First-principles data

| Formula | Symmetry | Case | Theory | Thermopower at 300 K for a doping level of 1e+18 cm⁻³ [uV/K] | Thermopower at 300 K for a doping level of 1e+19 cm⁻³ [uV/K] | Thermopower at 300 K for a doping level of 1e+20 cm⁻³ [uV/K] | Thermopower at 300 K for a doping level of 1e+21 cm⁻³ [uV/K] |
|---|---|---|---|---|---|---|---|
| CdS | R3m, no. 160 | holes in the valence band | r2SCAN with spin–orbit coupling | 576 | 379 | 195 | 63 |